First-principles data

tetragonal BaAuZn₂Ge (space group I4mm), neutral Ba-site vacancy, 25-atom cell, from the pure elements by r²SCAN-L (remark: doubtful: it includes the strain energy of another functional's geometry) → defect formation energy 3.1 eV